Task: estimate the HSE12 result for Ag₂ZnSiO₄ (space group Pc) (+1% uniaxial deformation along [001], cell otherwise fixed).
Answer: calculated band-gap energy 2.74 eV